## bare W(110), reaction Hf(OiPr)4 → Hf(OiPr)3* + OiPr* (Hf(OiPr)4 = tetraisopropoxohafnium) at a full inhibitor layer of acetic acid (bound by AcOH → C2H3O2* + ½ H2; 7.4 per nm²), less one molecule per cell,, 1.48 nm² cell, gas at 10 Pa
transition-state theory on r²SCAN+rVV10 results
remark: not checked against measurements; a higher saddle may lie on the way; the inhibitors move aside, over an unknown barrier; the product can fall back, so it assumes a further step that takes 1 s; with estimated vibrations
common logarithm of the net per-site reaction rate in s⁻¹ at 150 °C, competition from other reactions ignored: -38.4
common logarithm of the net per-site reaction rate in s⁻¹ at 250 °C, competition from other reactions ignored: -32.5
common logarithm of the net per-site reaction rate in s⁻¹ at 350 °C, competition from other reactions ignored: -30.1

## NH₂/NH-terminated amorphous Si₃N₄ (4.3 NH₂/nm², 4.3 NH/nm²), reaction N-H* + Hf(OtBu)4 → N-Hf(OtBu)3* + tBuOH (Hf(OtBu)4 = tetrakis(tert-butoxo)hafnium) at a full inhibitor layer of butanal (bound by butanal → C4H8O*; 0.9 per nm²), 1.16 nm² supercell, gas pressure 10 Pa
transition-state theory on rev-vdW-DF2//r²SCAN+rVV10 results
remark: not checked against measurements; an unconfirmed saddle; crowded by its periodic images; its edge-sharing tetrahedra may be unusually reactive; one patch of a glass that a learned potential made; the separated products may be too high; the slab has a lower form; with estimated vibrations
common logarithm of the net per-site reaction rate in s⁻¹ at 150 °C, competition from other reactions ignored: -1.9
common logarithm of the net per-site reaction rate in s⁻¹ at 250 °C, competition from other reactions ignored: -2.9
common logarithm of the net per-site reaction rate in s⁻¹ at 350 °C, competition from other reactions ignored: -3.5